Computed values

DFT (LDA) run on Cu in Fm-3m finished: elastic constant C44 = 115.5 GPa, Poisson's ratio (Hill average) = 0.342, longitudinal speed of sound in a polycrystal = 5.543 km/s, transverse speed of sound in a polycrystal = 2.714 km/s, elastic Debye temperature = 409.4 K [expt.: C44 = 75 GPa (from elastic measurements), Poisson's ratio = 0.34 (fcc, 293 K), longitudinal speed of sound = 4800 m/s (298 K, approximate typical value), transverse speed of sound = 2.27 km/s (approximate), Debye temperature = 315 K (3-layer polytype, calorimetric, fitted where Cm = half of 3R)]
MACE-MPA-0 (machine-learned potential) run on Zr4CdAlC2 in P-6m2 finished: elastic constant C44 = 52.34 GPa
PET-OMat-S (machine-learned potential) run on CrCo3Si4 in R3 finished: elastic constant C44 = 105.9 GPa
rigid-ion Morse (force field) run on Mg2ZrTiO6 in P4/mmm finished: elastic constant C44 = 72.19 GPa
PET-MAD-S 1.6 (machine-learned potential) run on Ta2W2MoN5 in P3m1 finished: elastic constant C44 = 78.68 GPa
GFN1-xTB (tight binding) run on Ga3Al4As7 in R3m, R3m ordering, 29% unlike pairs finished: elastic constant C44 = 25.60 GPa, Poisson's ratio (Hill average) = 0.300, Vickers hardness (empirical estimate) = 4.346 GPa, longitudinal speed of sound in a polycrystal = 4.784 km/s, transverse speed of sound in a polycrystal = 2.555 km/s, elastic Debye temperature = 300.4 K
MACE-MPA-0 (machine-learned potential) run on Ba2ZrTaO6 in P4/mmm finished: elastic constant C44 = 65.85 GPa, Poisson's ratio (Hill average) = 0.284, longitudinal speed of sound in a polycrystal = 5.877 km/s, transverse speed of sound in a polycrystal = 3.229 km/s, elastic Debye temperature = 436.8 K
PET-OMat-S (machine-learned potential) run on InBNSb in R3m finished: elastic constant C44 = 28.80 GPa
PET-OMat-S+D3(BJ) (machine-learned potential) run on HgZn3S3Se in P3m1 finished: elastic constant C44 = 23.87 GPa
r2SCAN+D3(BJ) run on Li3In in Fm-3m finished: elastic constant C44 = 29.88 GPa, Poisson's ratio (Hill average) = 0.245
PET-OMat-S (machine-learned potential) run on VFe5Co4 in P4/mmm finished: elastic constant C44 = 105.0 GPa
PET-OMat-S (machine-learned potential) run on TaNbC in P3m1 finished: elastic constant C44 = 78.74 GPa, Poisson's ratio (Hill average) = 0.300, longitudinal speed of sound in a polycrystal = 5.632 km/s, transverse speed of sound in a polycrystal = 3.011 km/s, elastic Debye temperature = 414.1 K
SevenNet-l3i5 (machine-learned potential) run on Ga2AlAs3 in I-4m2 finished: elastic constant C44 = 37.55 GPa, Poisson's ratio (Hill average) = 0.293, Vickers hardness (empirical estimate) = 4.457 GPa, longitudinal speed of sound in a polycrystal = 4.712 km/s, transverse speed of sound in a polycrystal = 2.548 km/s, elastic Debye temperature = 294.3 K
PET-OMat-S (machine-learned potential) run on HfAgGe in I4/mmm finished: elastic constant C44 = 43.37 GPa
PET-OMat-S (machine-learned potential) run on NiAg in P-6m2 finished: elastic constant C44 = 38.82 GPa
PBE+D4 run on In2PSb in P-4m2 (remark: doubtful) finished: elastic constant C44 = 28.67 GPa, Poisson's ratio (Hill average) = 0.312, Vickers hardness (empirical estimate) = 3.305 GPa, longitudinal speed of sound in a polycrystal = 3.912 km/s, transverse speed of sound in a polycrystal = 2.044 km/s, elastic Debye temperature = 218.4 K